Within PBE0-D3(BJ)/SMD//B3LYP-D4, the aqueous cleavage of the Si-O bond of Si(OH)2F-OH by F⁻ with NH4⁺ (3 additional explicit water molecules, 1 M preassociated etchant, associative pathway) (remark: this method missed its lab check; the change with temperature is unreliable) is found to have a log10 of the Eyring rate per bond in s⁻¹ (80 °C, 1 mol/L of preassociated etchant) of 4.0.
A substitutional Zr dopant in cubic C (carbon) [Fd-3m] (charge state -1, S = 1/2, approximately D2d symmetry) was studied in r2SCAN on HSE06 geometries, where its net spin on all the C atoms equals 0.58 electrons and its net spin on all the Zr atoms equals 0.42 electrons.
Within r2SCAN+rVV10, the reaction Si-O + H2 → Si-H + H-O of one molecule with one Si-O bond in amorphous Al2SiO5 (at one 1.57 Å bond picked for a low transition state, with the attacked Si bonded to 4 O, and the leaving O to 1 Si and 1 Al at an angle of 121° to the bond) (remark: not checked against measurements; a learned potential made the glass; the search is unsure in glasses with a metal) is found to have an energy of the molecule beside the bond before it reacts (relative to the free gas and the empty glass) of 0.11 eV.
Within r2SCAN, an O atom (of a hydroxyl; neighbours Zn at 2.01 Å (which has 4 O), Zn at 2.01 Å (4 O), Zn at 2.04 Å (4 O); H at 0.977 Å; 0.98 Å from the defect) at interstitial H (charge +1; as a hydroxyl; nearest metals Zn at 2.4 Å, Zn at 2.5 Å, Zn at 2.6 Å, Zn at 2.6 Å and Ga at 2.8 Å) in amorphous gallium-zinc oxide (1:5 Ga:Zn) (remark: not checked against measurements; a learned potential made the glass; without the cell's charged background, about 0.2 eV higher per unit of positive charge; with the core hole its sign may differ) is found to have an initial-state O 1s binding-energy shift (relative to its element's mean in the defect-free film) of 0.83 eV and an initial-state O 1s binding-energy shift (relative to the same atom without the defect) of 1.13 eV.
Within LAK on r2SCAN geometries, an O atom (bonded to 2 In and 2 Zn; 2.77 Å from the defect) at two interstitial H from a split H2 (charge 0; as one H on metal and a hydroxyl; the metals nearest to either H are Zn at 1.8 Å, In at 2.0 Å, Zn at 2.5 Å, In at 2.6 Å and In at 2.6 Å) in amorphous In-Zn oxide (In:Zn = 2:1) (remark: such values missed their lab check; a learned potential made the glass) is found to have a quadrupole coupling C_Q of ¹⁷O of -3.57 MHz.
Within r2SCAN on HSE06 geometries, a Mo-for-Al substitution in wurtzite aluminum nitride [P6_3mc] (charge +2, spin 1/2, about Cs symmetry, nucleus: N with 1 Mo at 1.88 Å and 3 Al at 1.95 to 2.01 Å, 1.88 Å from the atom with the most spin) (remark: in a test radical the isotropic part was over 25% off the all-electron value) is found to have an isotropic ¹⁴N hyperfine coupling a of -1.28 MHz and an axial ¹⁴N hyperfine coupling b (A∥ = a + 2b) of 1.71 MHz.
Within RPBE//rev-vdW-DF2, the reaction NiCl* → Ni* + Cl* on Al-terminated Ni2Al3(10-11) (remark: this method puts whole depositions too far uphill) is found to have a reaction energy (each species adsorbed separately) of 0.12 eV.
gaseous Sn(NHMe)(NEtMe) (name: (ethylmethylamido)(methylamido)tin) was studied in CCSD(T)//ωB97X-D3(BJ) (remark: not checked against measurements), where its vertical ionization energy equals 7.69 eV, its adiabatic ionization energy equals 7.26 eV, its adiabatic electron affinity equals 0.28 eV and its anion vertical detachment energy equals 0.67 eV.
Within r2SCAN ΔSCF on r2SCAN+rVV10 geometries, a Sn atom (in C2H7O3Sn; bonded to 3 O, and to 2 O of the surface) of the adsorbed product of the step O-Sn(OMe)3* + H2O → O-Sn(OH)(OMe)2* + MeOH (earlier: Sn(OMe)4 monomer binds at O-H and loses OMe as MeOH) on amorphous InGaZnO4 with 6.9 OH per nm² (coverage 0.86 per nm²) (remark: its lab check passed, but had no case like this; one small patch, and a learned potential made the glass; the surface is metastable, as it has a lower form; its calibration, in a metal, may not carry over; the product may have lower forms) is found to have a core-level Sn 3d5/2 binding energy (from the vacuum level of the adsorbate-free surface, calibrated to one measured line) of 491.77 eV.
the gas-phase oxidative addition CuCp + CH3OH → CuH(CH3O)Cp was studied in CCSD(T)//ωB97X-D3(BJ) (remark: the same calculation in ωB97M-V missed its lab check on activation energies; its basis overbinds saddles with such heavy atoms, so the barrier is probably too low), where its activation enthalpy at 298 K (from separated reactants, singlet path) equals 48.7 kJ/mol.
the aqueous equilibrium [Au(C2H3N3)(H2O)3]³⁺ ⇌ [Au(C2H3N3)(OH)(H2O)2]²⁺ + H⁺ (ligand, in any protonation state: 1,2,4-triazole) was studied in DLPNO-CCSD(T)/CBS//B3LYP-D4 plus ωB97M-V/SMD solvation with no outer waters and a literature proton hydration energy (remark: the same calculation in ωB97M-V/SMD missed its lab check; the method's mean absolute error on like measurements is 4.4 log units), where its pKa at 25 °C equals -17.5.
The reaction N-H* + AlMeCl2 → N-AlCl2* + CH4 (first ligand exchange) on β-Si3N4(0001) terminated with 6.0 NH2 and 6.0 NH groups per nm² (1.50 nm² supercell) was studied in HSE06-D3(BJ)//r2SCAN+rVV10, where its lowest unoccupied level of the slab (after the step, with any gaseous product gone, relative to vacuum) equals -1.36 eV.
the third intermediate in the aqueous cleavage of the Si-C bond of Si(OH)F2-CH3 (a cluster model of a low-k organosilicate) by F⁻ with NH4⁺ (3 further explicit waters, etchant at 1 mol/L, its parts already together, associative path; at this point: adduct) was studied in ωB97M-V/SMD//B3LYP-D4, where its Si-C Wiberg bond order (bond to the leaving group) equals 0.75, its intrinsic atomic orbital charge on the central Si equals 1.85 e and its intrinsic atomic orbital charge on the leaving C equals -0.91 e.
Within HSE06, the Co-In pair (Co_i–In_Si) in c-silicon (charge 0, spin 1, about C3v symmetry, nucleus: Si with 4 Si at 2.35 to 2.36 Å, 4.51 Å from the atom with the most spin, mean of 3 alike) is found to have a net spin on the atom (in its Voronoi cell) of 0.005 electrons, a net s spin on the atom (in its PAW sphere) of 0.001 electrons and a net p spin on the atom (in its PAW sphere) of 0.002 electrons.
Within HSE06, the Ti-F pair (Ti_Hf–F_O) in orthorhombic HfO2 (hafnium dioxide) [Pca2_1] (charge 0, spin 1/2, on the O site with 3 Hf at a mean 2.10 Å, about C1 symmetry, nucleus: F with 1 Ti at 2.15 Å and 2 Hf at 2.26 to 2.27 Å, part of the defect, 2.15 Å from the atom with the most spin) (remark: the electron may be partly the host's own; in a test radical the isotropic part was over 25% off the all-electron value) is found to have an isotropic ¹⁹F hyperfine coupling a of -3.01 MHz and an axial ¹⁹F hyperfine coupling b (A∥ = a + 2b) of 10.7 MHz.
a silicon vacancy close to the interface between a SiO2 overlayer and 4H-SiC(1-100) (2.8 Å into the 4H-SiC from interface 1, at a site bonded to 4 C, Fermi level at the VBM of 4H-SiC, against Si) was studied in HISS (remark: one site in one model; not checked against measurements), where its formation energy (charge -1) equals 9.91 eV, its formation energy (charge -2) equals 12.65 eV, its formation energy (charge -3) equals 15.97 eV and its formation energy (charge -4) equals 20.00 eV.